Simulation summary

Zr5Pb3P (space group P63/mcm), neutral Zr vacancy (17-fold site), 36-atom cell by r²SCAN -> average outward relaxation of the first-neighbor shell around the defect -0.039 Å, max. displacement of host atoms 0.168 Å
molybdenum phosphide (MoP) (space group P63/mmc), neutral Mo monovacancy (VMo), 36-atom simulation cell, +1% equibiaxial strain parallel to (0001) by PBEsol -> average outward relaxation of the first-neighbor shell around the defect -0.086 Å, max. displacement of host atoms 0.087 Å
MnRh6SiAs3 (space group P-6m2), neutral Rh vacancy (4-fold site), 33-atom cell by r²SCAN -> average outward relaxation of the first-neighbor shell around the defect -0.070 Å, max. displacement of host atoms 0.135 Å
TaTi2Si3 (space group P2/m), neutral Ta monovacancy (VTa), 36-atom supercell by r²SCAN -> average outward relaxation of the first-neighbor shell around the defect -0.050 Å, max. displacement of host atoms 0.102 Å
SnGe5 (space group Cm), neutral Sn antisite on the Ge site (SnGe) (site 10 of 10), 36-atom supercell by r²SCAN -> average outward relaxation of the first-neighbor shell around the defect 0.131 Å, max. displacement of host atoms 0.149 Å
Mg3ZrPd4 (space group P4/mmm), neutral Mg monovacancy (VMg) (8-fold site), 32-atom supercell by r²SCAN -> average outward relaxation of the first-neighbor shell around the defect -0.089 Å, max. displacement of host atoms 0.105 Å
Ga2Ti2O7 (space group P21/c), neutral O monovacancy (VO) (site 1 of 4), 44-atom supercell by PBEsol -> average outward relaxation of the first-neighbor shell around the defect -0.250 Å, max. displacement of host atoms 0.322 Å
ZrNbCo4 (space group F-43m), neutral Co monovacancy (VCo), 24-atom supercell by r²SCAN -> average outward relaxation of the first-neighbor shell around the defect -0.013 Å, max. displacement of host atoms 0.180 Å
FeCoAl12 (space group Amm2), neutral Al monovacancy (VAl) (next to 10 Al and 1 Co), 28-atom supercell by r²SCAN -> average outward relaxation of the first-neighbor shell around the defect -0.085 Å, max. displacement of host atoms 0.280 Å
Cs2AgAs (space group Cmcm), neutral Cs monovacancy (VCs), 32-atom supercell by r²SCAN -> average outward relaxation of the first-neighbor shell around the defect -0.064 Å, max. displacement of host atoms 0.615 Å
K5F4Cl (space group R-3m), neutral K monovacancy (VK) (site 2 of 3), 40-atom supercell by r²SCAN -> average outward relaxation of the first-neighbor shell around the defect 0.142 Å, max. displacement of host atoms 0.227 Å
ZrTaC2 (space group P3m1), neutral Zr antisite on the Ta site (ZrTa) (site 1 of 3), 36-atom supercell by r²SCAN -> average outward relaxation of the first-neighbor shell around the defect 0.048 Å, max. displacement of host atoms 0.053 Å
Fe5Co2Ni (space group Pm), neutral Fe vacancy (next to 6 Fe and 2 Ni), 32-atom cell by r²SCAN -> average outward relaxation of the first-neighbor shell around the defect -0.088 Å, max. displacement of host atoms 0.160 Å
BaSrHgSn (space group F-43m), neutral Hg antisite on the Ba site (HgBa), 32-atom supercell by r²SCAN -> average outward relaxation of the first-neighbor shell around the defect -0.287 Å, max. displacement of host atoms 0.391 Å
HfIrRh2 (space group P4/mmm), neutral Hf monovacancy (VHf), 32-atom supercell by r²SCAN -> average outward relaxation of the first-neighbor shell around the defect -0.073 Å, max. displacement of host atoms 0.093 Å
SrAu2Al2 (space group P4/nmm), neutral Al antisite on the Au site (AlAu) (5-fold site), 40-atom supercell by r²SCAN -> average outward relaxation of the first-neighbor shell around the defect 0.047 Å, max. displacement of host atoms 0.180 Å
Cr2TiHf2N5 (space group R-3m), neutral Hf antisite on the Ti site (HfTi), 40-atom supercell by r²SCAN -> average outward relaxation of the first-neighbor shell around the defect 0.029 Å, max. displacement of host atoms 0.047 Å
In4Ga3AlAs8 (space group Pm), neutral Ga antisite on the As site (GaAs) (site 2 of 8), 32-atom supercell by r²SCAN -> average outward relaxation of the first-neighbor shell around the defect 0.003 Å, max. displacement of host atoms 0.129 Å
Sc3As2 (space group Pnma), neutral As monovacancy (VAs) (8-fold site), 40-atom supercell by r²SCAN -> average outward relaxation of the first-neighbor shell around the defect 0.010 Å, max. displacement of host atoms 0.117 Å
VCl2I (space group Amm2), neutral I antisite on the Cl site (I_{Cl}) (site 2 of 3), 32-atom supercell by r2SCAN+D3(BJ) -> average outward relaxation of the first-neighbor shell around the defect 0.019 Å, max. displacement of host atoms 0.070 Å
ordered PbSe0.375Te0.625 (space group P2/m), neutral Pb monovacancy (VPb) (site 3 of 5), 32-atom supercell by r²SCAN -> average outward relaxation of the first-neighbor shell around the defect 0.042 Å, max. displacement of host atoms 0.160 Å
Pb3SnSSe3 (space group Amm2), neutral Sn vacancy, 32-atom cell by HSE06 -> average outward relaxation of the first-neighbor shell around the defect 0.180 Å
InGaAsSb (space group P1), neutral As antisite on the Ga site (AsGa) (next to 3 As and 1 Sb), 32-atom supercell by r²SCAN -> average outward relaxation of the first-neighbor shell around the defect 0.114 Å, max. displacement of host atoms 0.227 Å
Fe2CoPt9 (space group P4/mmm), neutral Co monovacancy (VCo), 48-atom supercell by r²SCAN (remark: not the ground state) -> average outward relaxation of the first-neighbor shell around the defect -0.017 Å, max. displacement of host atoms 0.032 Å